Simulation summary

Crystal	Space group	System	Functional	Computed electronic band gap [eV]	observed
MgZnSe2	P63mc	-	revPBE	1.68	-
strontium tin lead oxide (Sr2SnPbO6)	I4/m	-	LDA (VWN)	0.90	-
SnZn2PSb	P4mm	-	LDA	0.00	-
cubic barium titanate	Pm-3m	-	RPBE	1.79	band gap 3.41 eV (thermal gap from high-temperature equilibrium conductivity (above 600 C), conductivity minimum vs PO2)
Ti4CN3	C2/m	+2.4% biaxial strain parallel to (001)	PBEsol	0.00	-
strontium hafnium zirconium oxide (Sr2HfZrO6)	P4/mmm	-	PW91	3.46	-
lithium gold oxide (LiAuO2)	C2/c	-	HSE06@PBE	2.94	-
Zn3PBi	Pmm2	-	revTPSS	0.00	-